Computed values

Formula  Space group  Functional  Result  expt.
rock-salt RbBr  Fm-3m  r2SCAN+rVV10  density 3.42 g/cm3; cohesion energy 3.14 eV/atom  density 3.35 g/cm³ (face-centred cubic), cohesive energy 139.3 kcal/mol
MnFeSc2O6  Pc  r²SCAN  density 4.55 g/cm3; cohesion energy 6.12 eV/atom  -
cubic Cs$_{2}$HgFeF$_{6}$  No. 225  r2SCAN+U  density 5.68 g/cm3; energy relative to competing phases 87 meV/atom  -
Ni3SnBiS2  R-3m  r²SCAN  density 7.85 g/cm3; energy relative to competing phases 15 meV/atom; cohesion energy 3.97 eV/atom; density of states at the Fermi level 0.28 per eV per atom  -
Rb2OsO4  C2/m  PBE  density 4.69 g/cm3; energy relative to competing phases -22 meV/atom; cohesion energy 4.61 eV/atom  -
rhombohedral MnPt$_{3}$Sb$_{8}$  No. 148  r²SCAN  density 9.62 g/cm3; energy relative to competing phases 31 meV/atom; cohesion energy 3.79 eV/atom; density of states at the Fermi level 0.17 per eV per atom  -
tetragonal LiRu$_{2}$Si$_{2}$  No. 139  r²SCAN  density 5.62 g/cm3; cohesion energy 5.12 eV/atom; density of states at the Fermi level 0.60 per eV per atom  -
orthorhombic ScCuSi  No. 62  PBE  density 4.80 g/cm3; energy relative to competing phases 8 meV/atom; cohesion energy 4.73 eV/atom; density of states at the Fermi level 0.34 per eV per atom  density 4.81 g/cm³ (TiNiSi type, X-ray density, X-ray diffraction)
trigonal Cs$_{2}$Mn$_{3}$Br$_{8}$  No. 164  r2SCAN+U  density 3.37 g/cm3; energy relative to competing phases 123 meV/atom  -
orthorhombic VCl$_{2}$·2H$_{2}$O  No. 63  r2SCAN+rVV10  density 2.50 g/cm3; energy relative to competing phases 31 meV/atom; cohesion energy 3.81 eV/atom  -
3R-CaSi2  R-3m  r2SCAN+rVV10  density 2.39 g/cm3; energy relative to competing phases -13 meV/atom; cohesion energy 4.39 eV/atom; density of states at the Fermi level 0.22 per eV per atom  CaSi2 (C12, R-3m): density 2.5 g/cm³
orthorhombic NaCuMnTe$_{2}$  No. 43  r²SCAN  density 4.88 g/cm3; energy relative to competing phases 66 meV/atom; cohesion energy 3.10 eV/atom  -